Calculations on a Wulff-shaped particle of cubic P-43m ZrO2 (bare, from bulk and surface energies alone) with LDA on r2SCAN+rVV10 geometries (remark: the same calculation in r2SCAN+rVV10 missed its lab check; rests on films that keep their phase only while their symmetry is held; rough under about 2 nm) yield an equivalent sphere diameter below which it is more stable than the monoclinic (P21/c) phase (at that phase's density) of 0.73 nm.

Calculations on a Wulff-shaped particle of tetragonal (P42/nmc) Hf0.5Zr0.5O2 (bare, from bulk and surface energies alone) with r2SCAN+rVV10 (remark: this method missed its lab check; rough under about 2 nm) yield an equivalent sphere diameter below which it is more stable than the monoclinic (P21/c) phase (at that phase's density) of 0.89 nm.

With r2SCAN on r2SCAN+rVV10 geometries, we obtain for a Wulff-shaped particle of non-polar orthorhombic (Pbcn) HfO2 (with water at a chemical potential of -1.0 eV from a free molecule's energy at 0 K, from bulk and surface energies alone) (remark: the same calculation in r2SCAN+rVV10 missed its lab check; rough under about 2 nm) an equivalent sphere diameter below which it is more stable than the monoclinic (P21/c) phase (at that phase's density) of 0.57 nm.